1. Mg2Pd [Fm-3m]: EAM (force field) polycrystalline shear modulus in the Voigt-Reuss-Hill approximation 5.96 GPa, VRH Young's modulus 17.14 GPa, stiffness matrix element C11 55.38 GPa, stiffness matrix element C12 41.44 GPa, stiffness matrix element C44 5.36 GPa, Voigt-Reuss-Hill Poisson ratio ν_VRH 0.438
2. orthorhombic FeMn4Pt3 [Pmmm, orthorhombic]: SevenNet-l3i5 (machine-learned potential) (remark: doubtful: it relaxed to a cell whose proportions differ from the given one's by over 8%) polycrystalline shear modulus in the Voigt-Reuss-Hill approximation 60.00 GPa, VRH Young's modulus 161.5 GPa, Voigt-Reuss-Hill Poisson ratio ν_VRH 0.346, longitudinal sound speed in the polycrystalline material 4.518 km s⁻¹, shear sound speed (polycrystalline) 2.195 km s⁻¹, Debye temperature (elastic) 302.2 K
3. ScNbMn4 [P4/mmm]: PET-OMat-S (machine-learned potential) polycrystalline shear modulus in the Voigt-Reuss-Hill approximation 68.81 GPa, VRH Young's modulus 179.9 GPa, stiffness matrix element C11 286.9 GPa, stiffness matrix element C12 104.4 GPa, stiffness matrix element C13 104.2 GPa, stiffness matrix element C33 212.4 GPa
4. ZnCd2HgS4 [I-42m]: PET-OMat-S (machine-learned potential) polycrystalline shear modulus in the Voigt-Reuss-Hill approximation 20.88 GPa, VRH Young's modulus 55.71 GPa, stiffness matrix element C11 72.18 GPa, stiffness matrix element C12 47.90 GPa, stiffness matrix element C13 47.70 GPa, stiffness matrix element C33 72.59 GPa
5. rhombohedral KS2Sm [R-3m, rhombohedral]: MACE-MPA-0 (machine-learned potential) polycrystalline shear modulus in the Voigt-Reuss-Hill approximation 24.46 GPa, VRH Young's modulus 60.26 GPa, stiffness matrix element C11 83.32 GPa, stiffness matrix element C12 22.33 GPa, stiffness matrix element C13 19.55 GPa, stiffness matrix element C33 54.51 GPa
6. monoclinic Cu9Zn2 [C2/m, monoclinic]: MACE-MPA-0 (machine-learned potential) polycrystalline shear modulus in the Voigt-Reuss-Hill approximation 41.50 GPa, VRH Young's modulus 111.8 GPa, Voigt-Reuss-Hill Poisson ratio ν_VRH 0.346, longitudinal sound speed in the polycrystalline material 4.532 km s⁻¹, shear sound speed (polycrystalline) 2.198 km s⁻¹, Debye temperature (elastic) 318.2 K
7. trigonal Hf2SSe3 [P3m1, trigonal]: PET-OMat-S+D3(BJ) (machine-learned potential) polycrystalline shear modulus in the Voigt-Reuss-Hill approximation 27.99 GPa, VRH Young's modulus 68.05 GPa, stiffness matrix element C11 123.9 GPa, stiffness matrix element C12 28.36 GPa, stiffness matrix element C13 11.52 GPa, stiffness matrix element C33 49.21 GPa
8. rhombohedral Ga5P4Sb [R3m, rhombohedral]: PET-OMat-S (machine-learned potential) polycrystalline shear modulus in the Voigt-Reuss-Hill approximation 39.83 GPa, VRH Young's modulus 99.20 GPa, stiffness matrix element C11 120.1 GPa, stiffness matrix element C12 37.06 GPa, stiffness matrix element C13 32.92 GPa, stiffness matrix element C33 139.1 GPa
9. monoclinic CoFe4Pt3 [C2/m, monoclinic]: PET-OMat-S (machine-learned potential) polycrystalline shear modulus in the Voigt-Reuss-Hill approximation 65.00 GPa, VRH Young's modulus 171.2 GPa, Voigt-Reuss-Hill Poisson ratio ν_VRH 0.317, longitudinal sound speed in the polycrystalline material 4.235 km s⁻¹, shear sound speed (polycrystalline) 2.194 km s⁻¹, Debye temperature (elastic) 308.3 K
10. trigonal Sb4Se7Sn [P-3m1, trigonal]: r2SCAN+rVV10 polycrystalline shear modulus in the Voigt-Reuss-Hill approximation 23.45 GPa, VRH Young's modulus 58.36 GPa, stiffness matrix element C11 91.41 GPa, stiffness matrix element C12 26.80 GPa, stiffness matrix element C13 22.43 GPa
11. CoAg7 [I4/mmm]: MACE-MPA-0 (machine-learned potential) polycrystalline shear modulus in the Voigt-Reuss-Hill approximation 30.43 GPa, VRH Young's modulus 82.03 GPa, Voigt-Reuss-Hill Poisson ratio ν_VRH 0.348, longitudinal sound speed in the polycrystalline material 3.654 km s⁻¹, shear sound speed (polycrystalline) 1.766 km s⁻¹, Debye temperature (elastic) 228.4 K
12. orthorhombic GaMn2Zn5 [Pbam, orthorhombic]: PET-OMat-S (machine-learned potential) polycrystalline shear modulus in the Voigt-Reuss-Hill approximation 45.20 GPa, VRH Young's modulus 90.97 GPa, Voigt-Reuss-Hill Poisson ratio ν_VRH 0.006, longitudinal sound speed in the polycrystalline material 3.456 km s⁻¹, shear sound speed (polycrystalline) 2.436 km s⁻¹, Debye temperature (elastic) 328.0 K